Computed values

formula  system  theory  remark  lower bound of log10 of the Si$_{3}$N$_{4}$-to-SiO$_{2}$ uptake-rate ratio at 150 °C  lower bound of log10 of the Si$_{3}$N$_{4}$-to-SiO$_{2}$ uptake-rate ratio at 250 °C  upper limit of log10 of the uptake rate on Si$_{3}$N$_{4}$ over that on SiO$_{2}$ at 150 °C  upper limit of log10 of the uptake rate on Si$_{3}$N$_{4}$ over that on SiO$_{2}$ at 250 °C
amorphous Si$_{3}$N$_{4}$ film surface (4.3 NH$_{2}$/nm² and 4.3 NH/nm²) against amorphous SiO$_{2}$ film surface (4.1 OH/nm²)  initial uptake of bis(cyclopentadienyl)dihydridomolybdenum with no inhibitor, precursor at 10 Pa  transition-state theory on r2SCAN+rVV10 (no better than guessing on published processes)  this method missed its lab check on sticking probabilities; first steps on ideal surfaces, not a film's selectivity; one patch of a glass that a learned potential made; the limits are for a further step that takes 1 s or no time; the slab has a lower form; this approach missed its lab check on selectivity; uptake on SiO2 may be too high  -21.8  -14.0  -14.4  -11.8